Y5Cu2In (I4/mcm) by DFT (r2SCAN) → interstitial electron count per f.u. 0.12